unsupported 6-cation-layer Hf0.5Zr0.5O2 (101) slab cleaved from the tetragonal P42/nmc phase, indexed on a 3.6 × 3.6 × 5.2 Å cell, Hf and Zr in alternate planes, bare, doped with 2 N for O and 1 O vacancy per 45 Å² cell, dopants in the outermost cation layer / r²SCAN+rVV10 (remark: not checked against measurements; the doped film is only metastable) / solution energy (taking up NH3 and giving off H2O): 2.663 eV per N / change on doping in the vacuum-level step (face near the dopants minus far face): 0.22 eV